Computed values

Calculations on hexagonal NbFeSe4 [No. 187] with rev-vdW-DF2 yield a calculated band gap of 0.00 eV.